Q: What does PBEsol give for a (1 0 1)-oriented surface of Sc$_3$RhNi$_2$ (space group #123) (t$_{film}$ = 9.0 Å) (remark: doubtful)?
A: The density of states within about 0.2 eV of the Fermi level is 0.669 states/eV per atom.

Task: estimate the HISS result for Li substituting for Zn in HfPdZn4 (space group P6/mmm) (1 in 24).
Answer: density of states within about 0.4 eV of the Fermi level 0.228 states/eV per atom